First-principles data

Task: estimate the r²SCAN result for BaGd2O4 [Fd-3m] (at 300 K).
Answer: frequency at which the normalised accumulated lattice thermal conductivity reaches 50% 40 cm^-1 and frequency at which the normalised accumulated lattice thermal conductivity reaches 90% 109 cm^-1

Task: estimate the r²SCAN result for SrZn(OH)4·H2O [P-1].
Answer: wavenumber ν̃ of the most intense IR line 2904 cm^-1, integrated IR intensity (strongest peak) 2872 km/mol, IR intensity summed over all modes 8541 km/mol and highest longitudinal-optic (LO) polar mode frequency 3800 cm^-1

Q: What does r²SCAN give for Han purple (BaCuSi2O6) [I4_1/acd, No. 142] (evaluated at temperature T = 300 K)?
A: The cubic anharmonicity of the forces at classical thermal amplitudes as a percentage of the harmonic term is 14, the percent 4-phonon contribution to τ⁻¹ of heat-carrying phonons is 20 and the wave-like tunneling share of κ_L in percent is 39.

Q: What does r²SCAN give for CsCdAsO4 [P21/m] (remark: without LO-TO splitting)?
A: The highest-frequency Γ mode without LO–TO splitting is 842 cm^-1.

Task: estimate the r²SCAN result for Mg2InSbN4 [Pmn2_1, No. 31].
Answer: elastic constant C11 246 GPa, elastic constant C12 93.4 GPa, elastic constant C13 79.3 GPa, elastic constant C22 217 GPa, elastic constant C23 79.6 GPa and elastic constant C33 219 GPa

When CdSe (P63mc) is measured, the linear thermal expansion coefficient is 3.8 10⁻⁶/K (300 K).
Q: What does r²SCAN+rVV10 give for wurtzite CdSe [P63mc]?
A: The average linear CTE at 200 K is 2.6 ×10⁻⁶ K⁻¹, the average linear CTE at 300 K is 3.2 ×10⁻⁶ K⁻¹, the average linear CTE at 400 K is 3.4 ×10⁻⁶ K⁻¹, the average linear CTE at 500 K is 3.5 ×10⁻⁶ K⁻¹, the average linear CTE at 700 K is 3.6 ×10⁻⁶ K⁻¹ and the average linear CTE at 1000 K is 3.6 ×10⁻⁶ K⁻¹.

Task: estimate the r²SCAN + SOC result for n-type conduction in ZnInGaSe2S2 [P1, No. 1].
Answer: thermopower at 900 K for a doping level of 1e+18 cm⁻³ -439 μV/K, thermopower at 900 K for a doping level of 1e+19 cm⁻³ -247 μV/K and thermopower at 900 K for a doping level of 1e+20 cm⁻³ -98 μV/K

Q: What does r²SCAN + SOC give for p-type transport in AgSc(CO3)2 [C2/c, No. 15] (remark: The holes are so heavy that they may hop rather than move in bands, which the calculation assumes)?
A: The peak τ-scaled power factor σS²/τ at 300 K is 7.2 ×10¹⁰ W/(m K² s), the peak τ-scaled power factor σS²/τ at 600 K is 6.4 ×10¹⁰ W/(m K² s) and the peak τ-scaled power factor σS²/τ at 900 K is 5.5 ×10¹⁰ W/(m K² s).

Q: What does r²SCAN give for BaGaGeH [P3m1, No. 156] (remark: signs depend on the cell's orientation)?
A: The piezoelectric modulus d15 is 5.9 pC/N, the piezoelectric modulus d22 is -0.3 pC/N, the piezoelectric modulus d31 is -3.8 pC/N and the piezoelectric modulus d33 is 5.3 pC/N.

Task: estimate the r²SCAN result for CaAgRhF6 [P4_2nm, No. 102] (remark: has imaginary modes; without LO-TO splitting).
Answer: highest-frequency Γ mode without LO–TO splitting 553 cm^-1

Task: estimate the r²SCAN result for SrMnOSe [P21/m] (at 300 K).
Answer: grain-interior phonon thermal conductivity parallel to a at 100 nm grain size 1.7 W m-1 K-1, lattice thermal conductivity along the b axis within a single 100 nm grain 3.4 W m-1 K-1 and lattice contribution to the thermal conductivity along c within one grain of size 100 nm 1.9 W m-1 K-1

Q: What does r²SCAN give for SrCaLaBiO6 [Pc] (remark: signs depend on the cell's orientation)?
A: The electronic contribution to the electro-optic coefficient r13 is 0.33 pm/V, the electronic contribution to the electro-optic coefficient r23 is -0.47 pm/V, the electronic contribution to the electro-optic coefficient r11 is 0.27 pm/V, the electronic contribution to the electro-optic coefficient r31 is -0.10 pm/V, the electronic contribution to the electro-optic coefficient r42 is -0.48 pm/V and the electronic contribution to the electro-optic coefficient r51 is 0.35 pm/V.

Q: What does r²SCAN give for HoMoB4 [Pbam] (at 300 K)?
A: The lattice thermal conductivity κ_L in the a direction is 31 W m-1 K-1, the κ_L,b is 28 W m-1 K-1 and the κ_ph ∥ c is 36 W m-1 K-1.

Task: estimate the r²SCAN + SOC result for p-type transport in InAlO3 [R-3, No. 148].
Answer: thermopower at 600 K for a doping level of 1e+18 cm⁻³ 846 μV/K, thermopower at 600 K for a doping level of 1e+19 cm⁻³ 648 μV/K, thermopower at 600 K for a doping level of 1e+20 cm⁻³ 450 μV/K and thermopower at 600 K for a doping level of 1e+21 cm⁻³ 256 μV/K

Task: estimate the r²SCAN result for SrTiGe2O7 [C2, No. 5].
Answer: wavenumber ν̃ of the most intense IR line 698 cm^-1, integrated IR intensity (strongest peak) 1958 km/mol, IR intensity summed over all modes 11690 km/mol and highest longitudinal-optic (LO) polar mode frequency 894 cm^-1

Q: What does r²SCAN give for Ba(N3)2 [P21/m]?
A: The electronic dielectric constant is 2.93, the vibrational part of the static dielectric constant is 4.00, the optical refractive index is 1.71, the birefringence is 0.311, the sub-bandgap reflectance is 0.069 and the electronic polarisability is 10.6 Å³ per formula unit.

Q: What does r²SCAN give for Cu2B2Se3S [C2] (remark: signs depend on the cell's orientation)?
A: The piezoelectric stress constant (e14) is -0.20 C/m², the piezoelectric stress constant (e16) is 0.11 C/m², the piezoelectric stress constant (e21) is 0.04 C/m², the piezoelectric stress constant (e22) is 0.05 C/m², the piezoelectric stress constant (e23) is 0.05 C/m² and the piezoelectric stress constant (e25) is -0.05 C/m².

Q: What does HSE06 + SOC give for n-type conduction in ZrTi2Ni2Pd2As4 [Pm, No. 6]?
A: The thermopower at 600 K for a doping level of 1e+18 cm⁻³ is -1 μV/K, the thermopower at 600 K for a doping level of 1e+19 cm⁻³ is -2 μV/K, the thermopower at 600 K for a doping level of 1e+20 cm⁻³ is -12 μV/K and the thermopower at 600 K for a doping level of 1e+21 cm⁻³ is -53 μV/K.

Task: estimate the HSE06 + SOC result for n-type conduction in tristrontium tungstate (Sr3WO6) [P2_1/c, No. 14].
Answer: highest power factor normalised by the relaxation time at 300 K with a Seebeck coefficient of magnitude no less than 100 microvolts per K 7.8 ×10¹⁰ W/(m K² s)

Task: estimate the r²SCAN+U result for Ti3O5F [P-1, No. 2].
Answer: calculated bandgap energy 0.7 eV

Q: What does r²SCAN + SOC give for n-type conduction in Cs3TbF6 [Fm-3m, No. 225]?
A: The thermopower at 300 K for a doping level of 1e+18 cm⁻³ is -399 μV/K, the thermopower at 300 K for a doping level of 1e+19 cm⁻³ is -209 μV/K and the thermopower at 300 K for a doping level of 1e+20 cm⁻³ is -67 μV/K.

Task: estimate the r²SCAN result for BaGa2SiS6 [P1].
Answer: powder SHG coefficient 10.6 pm/V, maximum second-order NLO coefficient d for co-polarized fundamental and SH waves 15.8 pm/V and Miller's ratio 0.155 pm/V

Task: estimate the r²SCAN+U and HSE06 result for ZnCr2SnO6 [R3, No. 146].
Answer: peak electromechanical coupling k² of the shear thickness mode 1.9 %, largest effective transverse piezoelectric coefficient of a clamped film 0.61 C/m² and (e_31,f²/ε)_max 3.4 GPa

Q: What does r²SCAN give for KNaZnP2O7 [P21/c] (at 300 K)?
A: The lattice thermal conductivity κ_L in the a direction is 1.0 W m-1 K-1, the κ_L,b is 0.86 W m-1 K-1 and the κ_ph ∥ c is 0.72 W m-1 K-1.

Q: What does HSE06 + SOC give for n-type conduction in brookite (titanium dioxide)?
A: The thermopower at 300 K for a doping level of 1e+18 cm⁻³ is -574 μV/K, the thermopower at 300 K for a doping level of 1e+19 cm⁻³ is -377 μV/K, the thermopower at 300 K for a doping level of 1e+20 cm⁻³ is -187 μV/K and the thermopower at 300 K for a doping level of 1e+21 cm⁻³ is -47 μV/K.

Task: estimate the r²SCAN+rVV10 result for AuGaSe2 [Cc, No. 9] (evaluated at temperature T = 300 K).
Answer: cubic anharmonicity of the forces at classical thermal amplitudes as a percentage of the harmonic term 20, percent 4-phonon contribution to τ⁻¹ of heat-carrying phonons 27 and wave-like tunneling share of κ_L in percent 7

Task: estimate the HSE06 + SOC result for holes in SbSBr [Pnma].
Answer: thermopower at 900 K for a doping level of 1e+18 cm⁻³ 765 μV/K, thermopower at 900 K for a doping level of 1e+19 cm⁻³ 567 μV/K, thermopower at 900 K for a doping level of 1e+20 cm⁻³ 372 μV/K and thermopower at 900 K for a doping level of 1e+21 cm⁻³ 194 μV/K

Q: What does r²SCAN give for the XPS Ta 4f signal of TaRu [P4/mmm, No. 123] (reference: tantalum, in space group 229)?
A: The Fermi-level-referenced binding energy (BE) is 23.11 eV, the ΔBE is 1.51 eV, the ΔBE (initial-state contribution) is 1.53 eV and the final-state contribution to the core-level shift is -0.02 eV.

Q: What does r²SCAN + SOC give for TlTbS2 [R-3m]?
A: The σ_aa/τ at zero doping and T = 900 K is 0.00016 ×10¹⁸ per Ω m s and the conductivity-to-relaxation-time ratio (undoped, c direction, 900 K) is 0.00033 ×10¹⁸ per Ω m s.

Task: estimate the r²SCAN result for YSi3N5 [P2_12_12_1, No. 19].
Answer: formation enthalpy -1.4 eV atom⁻¹

Q: What does r²SCAN give for tetragonal zircon bismuth vanadate [I4_1/amd, No. 141]?
A: The rms vibrational amplitude of bismuth along a single axis at T = 298 K is 0.101 angstrom, the rms vibrational amplitude of vanadium along a single axis at T = 298 K is 0.080 angstrom and the rms vibrational amplitude of oxygen along a single axis at T = 298 K is 0.117 angstrom.

Q: What does r²SCAN+rVV10 and r²SCAN give for copper strontium tin selenide (SrCu2SnSe4) [I222, No. 23]?
A: The isotropic average of the electronic dielectric tensor is 8.03.